O vacancy close to the interface of polar 4H-SiC surfaces with nitrided SiO2, 2.3 Å into the amorphous SiO2 from interface 2, the C face, (000-1), of 4H-SiC against nitrided SiO2, at a site bonded to 2 Si | HISS (remark: one site in one model; a metastable level in HSE06; the same calculation in HSE06 missed its lab check) | transition level above valence band of 4H-SiC (+1/0): 1.10 eV